Simulation summary

Nb2V3W3 (Cmmm) by DFT (PBEsol) => DOS within ~0.4 eV of E$_F$ 1.054 states/eV per atom, G$_{Hill}$ 57.99 GPa, Hill-averaged Young's modulus 160.7 GPa, highest Γ-point phonon frequency of the simulation cell 297.8 cm⁻¹, mixing enthalpy with respect to Cmmm V$_5$W$_3$ and Cmmm Nb$_5$W$_3$ 39.19 meV per atom, Poisson's ratio (Voigt–Reuss–Hill average) 0.386
SeTi (No. 62) by DFT-LDA => DOS within ~0.2 eV of E$_F$ 0.588 states/eV per atom
Sr3In3Sn2GeH3 (R3) by DFT (PBEsol) => m$_e$* 0.20 mₑ
VW, (100) film, about 8 Å thick by BEEF-vdW => net spin moment 0.35 Bohr magnetons per atom